| compound | symmetry | case | functional | areal ballistic conductance for transport normal to the (001) plane [×10¹⁵ S/m²] | areal ballistic conductance for transport normal to the (100) plane [×10¹⁵ S/m²] | areal ballistic conductance for transport normal to the (010) plane [×10¹⁵ S/m²] | areal ballistic conductance for transport normal to the (110) plane [×10¹⁵ S/m²] | areal ballistic conductance for transport normal to the (101) plane [×10¹⁵ S/m²] | areal ballistic conductance for transport normal to the (011) plane [×10¹⁵ S/m²] |
|---|---|---|---|---|---|---|---|---|---|
| YRh$_3$Si$_2$ | Imma, orthorhombic | structure optimized with r2SCAN, axes chosen so that b > a > c | r2SCAN+SOC | 0.142 | 0.283 | 0.142 | 0.246 | 0.212 | 0.145 |